Simulation summary

compound	space group	theory	work function Φ [eV]
K2Ba9Sn3O4 (041)	No. 65	r2SCAN+rVV10	2.29